| Compound | Space group | Method | Remark | Energy of mixing from AlB3As4 and AlB3Sb4 in the Cm structure [meV/atom] |
|---|---|---|---|---|
| AlB3SbAs3 | Cm, monoclinic | optB86b-vdW | doubtful: it includes the strain energy of another functional's geometry | 54.37 |